Computed values

Q: What does r2SCAN give for KLiBaCaH6 (1 1 1) [F-43m, No. 216]?
A: The surface formation energy is 0.4 J/m^2.

Q: What does r2SCAN+rVV10 give for Li7BiS2 (1 1 -2) [C2/m, No. 12]?
A: The surface formation energy is 0.4 J/m^2.

Task: estimate the rev-vdW-DF2 result for Nb3Te4Se2 [C2/m, No. 12].
Answer: ΔEf -0.6 eV per atom

Q: What does r2SCAN give for Nb5Rh6Sb6 [Cm, No. 8]?
A: The ΔEf is -0.6 eV per atom.

Q: What does r2SCAN give for Rb2TiO3 [Cmcm, No. 63]?
A: The stabilization energy due to electron self-trapping is 0.40 eV, the self-trapped electron level depth is 1.28 eV and the depth of the self-trapped electron level on Ti is 1.28 eV.

Task: estimate the r2SCAN result for Ba4Pd4H [Pmm2, No. 25] (spin-restricted).
Answer: ρ 6.46 g/cc, cohesive energy (E_coh) 3.49 eV per atom and density of states at the Fermi energy 0.586 per eV per atom

In the lab, CdAs2 (I4122) shows a band gap of 1.0 eV (approximate value, crystalline).
Task: estimate the HSE06 result for CdAs2 [I4122, No. 98].
Answer: computed band-gap energy 0.9 eV

Task: estimate the r2SCAN+rVV10 result for In3GaS6 [I41/amd, No. 141].
Answer: ρ 4.49 g/cc, decomposition energy (negative if stable) 18 meV atom⁻¹ and cohesive energy (E_coh) 3.71 eV per atom

Task: estimate the r2SCAN+rVV10 result for Mg16GeTe18 [P3, No. 143].
Answer: mean atomic volume 34 Å³/atom

Task: estimate the r2SCAN result for Na2O [Pnma, No. 62].
Answer: shear elastic modulus 22 GPa and Young's modulus 58 GPa

In experiments on BP (zinc blende, F-43m), the band gap is 2.0 eV.
Task: estimate the HSE06 result for wurtzite BP [P63mc].
Answer: computed band-gap energy 1.7 eV

Task: estimate the r2SCAN+rVV10 result for In4SeS5 [Pmmn, No. 59].
Answer: net magnetization 0.0 μ_B/atom

Q: What does HSE06 give for NaBa4SiS4 [I-4, No. 82]?
A: The computed direct band gap is 3.07 eV and the computed band gap with SOC is 3.05 eV.

Task: estimate the r2SCAN result for příbramite (CuSbSe2).
Answer: net magnetization 0.0 μ_B/atom

Q: What does RPBE give for CaYSi2Te6 (0001) [R3, No. 146]?
A: The RPBE adsorption energy of H2O is -0.03 eV.

Task: estimate the r2SCAN result for WNiPt (1 0 0) [Ama2, No. 40] (spin-restricted).
Answer: surface formation energy 2.3 J/m^2

Task: estimate the r2SCAN+rVV10 result for MgGeN2 [I-42d, No. 122].
Answer: net magnetization 0.0 μ_B/atom

Task: estimate the r2SCAN+rVV10 result for ThRh2As [Pnma].
Answer: net magnetization 0.0 μ_B/atom

Task: estimate the RPBE result for ScTiO (0 0 1) [P4/nmm, No. 129].
Answer: DFT (RPBE) adsorption energy for H* -0.02 eV

Q: What does r2SCAN give for CsScS2 [P3121, No. 152]?
A: The net magnetization is 0.0 μ_B/atom.

Task: estimate the r2SCAN+rVV10 result for Be3TeSe2 [I-4m2].
Answer: ρ 4.60 g/cc and cohesive energy (E_coh) 4.01 eV per atom

Q: What does the study of a defect (r2SCAN, against HSE06's band edges, with one trapped carrier's self-interaction removed) give for Si on P's site in KMgP [P4/nmm]?
A: The E_f(defect) at EF = (EV + EC)/2 for the most favorable chemical potentials is 0.75 eV, the acceptor-related emission peak energy is 1.06 eV and the classical capture barrier is 0.85 eV.

Q: What does r2SCAN give for PbCl2-type ZrSb2?
A: The ρ is 7.62 g/cc, the decomposition energy (negative if stable) is 8 meV atom⁻¹ and the density of states at the Fermi energy is 0.18 per eV per atom.

Q: What does r2SCAN give for a neutral O-site vacancy in Tl3Y3WO12 [R3, No. 146]?
A: The total magnetic moment difference (cell with one vacancy minus perfect cell) is 0.00 μ_B.